Simulation summary

We ran r2SCAN on a Ga atom (bonded to 4 O; 2.94 Å from the defect) at an O vacancy (charge +2; the missing O was bonded to 2 Ga and 1 Zn; nearest metals Zn at 2.5 Å, Ga at 2.9 Å, Ga at 2.9 Å, Zn at 2.9 Å and Ga at 3.1 Å) in amorphous Ga-Zn oxide (Ga:Zn = 1:1) (remark: not checked against measurements; a learned potential made the glass; includes a lasting rearrangement of the glass; without the cell's charged background, about 0.2 eV higher per unit of positive charge; with the core hole its sign may differ) and found that its initial-state gallium 1s core-electron binding energy minus its mean value in the film without defects is 0.29 eV and its ΔEB(Ga 1s, initial state) with respect to the same site in the defect-free cell is 0.07 eV.